First-principles data

At the HSE06 hybrid DFT level, interstitial Ge in Si (net magnetization 1 μB (q = +1), 0 μB (q = 0), metastable geometry for q = +1) (remark: one charge is never the lowest (negative U); such values missed their lab check) shows a relaxation energy in charge state +1, from the equilibrium geometry of charge state 0 of 0.24 eV, a mean number of phonons emitted (Huang–Rhys factor) on relaxing in charge state +1 from the charge 0 geometry of 23, an effective phonon frequency ħΩ for charge state +1 in the +1/0 configuration coordinate diagram of 10 meV, a relaxation energy in charge state 0, from the equilibrium geometry of charge state +1 of 0.34 eV, a mean number of phonons emitted (Huang–Rhys factor) on relaxing in charge state 0 from the charge +1 geometry of 23 and an effective phonon frequency ħΩ for charge state 0 in the +1/0 configuration coordinate diagram of 15 meV.
According to r²SCAN-D4//ωB97X-D3(BJ), the BH2⁺ + H + 2e⁻ channel in electron ionization of gaseous BH3 (remark: not checked against measurements) has a 0 K thermochemical threshold energy of 12.83 eV.
According to DFT-LDA, polar orthorhombic (Pca21) HfO2 with Bi on 12.5% of the cation sites and compensating vacancies on 3.12% of the O sites (0 GPa, Hf28Bi4O62 quasirandom supercell, single configuration) has a mean static dielectric constant at fixed strain of 24.5, a low-frequency dielectric constant along [100], the long axis, at constant strain of 22.0, a static dielectric tensor component ε_22 at constant strain of 25.3 and an ε_33^S (static, polar axis c) of 26.2.
At the r2SCAN meta-GGA level, Li interstitial in a-Y2Si2O7 (q = +1, mean over supercells) (remark: a learned potential made the glass) shows an atoms-in-molecules charge of Li at the migration TS of 0.89 e, a total spin moment at the transition state (TS) of the hop of 0 Bohr magnetons, a first-neighbor distance of Li at the saddle point for migration of 1.72 Å and an elastic strain energy of the glass network at the migration transition state of 1.22 eV.
At the a collision-limit estimate on ωB97M(2)//PBE0-D3(BJ) with Lindemann falloff level, the gas-phase reaction SiBr(CH3)3 → SiBr(CH3)2 + CH3 (remark: not checked against measurements) shows a log10 of the upper limit to the rate constant in s⁻¹ at 300 °C in 100 Pa of N2 of -16.7.
At the PBE0-D3(BJ) on r²SCAN+rVV10 geometries level, the reaction Si-O + HCl → Si-Cl + H-O of one molecule with one Si-O bond in organosilicate glass (SiCOH) with one methyl group to each Si (modelled as Si22C22O33H66) (at one 1.63 Å bond picked as typical, with the attacked Si bonded to 3 O and 1 C, and the leaving O to 2 Si at an angle of 133° to the bond) (remark: the glass is a bond-switching model) shows a calculated supercell bandgap at the Γ point prior to insertion of the molecule of 7.60 eV, a calculated Γ-point electronic gap of the cell in the initial state (molecule in place, not yet reacted) of 7.63 eV, a calculated gamma-point energy gap of the simulation cell at the TS geometry of 7.10 eV and a calculated E_g (supercell, Γ, product state) of 7.59 eV.
According to unimolecular rate theory on ωB97M-V//PBE0-D3(BJ), gaseous MoOI4 (10 Pa in N2 diluent (100 Pa)) (remark: this method missed its lab check on main-group rates; spin-contaminated) has a log10 of the upper limit to the total single-step unimolecular decomposition rate in s⁻¹ at 100 °C of 4.9, a log10 of the upper limit to the total single-step unimolecular decomposition rate in s⁻¹ at 200 °C of 5.8, a log10 of the upper limit to the total single-step unimolecular decomposition rate in s⁻¹ at 300 °C of 6.2 and a log10 of the upper limit to the total single-step unimolecular decomposition rate in s⁻¹ at 400 °C of 6.4.
According to rev-vdW-DF2, Au_2 adsorbed on pristine β-Si3N4(0001) (most stable configuration found, no reaction with the surface) (remark: the same calculation in r2SCAN+rVV10 missed its lab check; the surface is metastable, as it has a lower form; the flat form isn't level) has an island binding energy per atom with respect to well-separated adatoms (> 0 if bound) of 0.50 eV, a dissociation energy for loss of one atom as an isolated adatom of 1.00 eV, a formation energy per atom relative to the bulk metal of 0.40 eV and an E_b = (E_slab + n E_atom − E_cluster/slab)/n of 2.97 eV.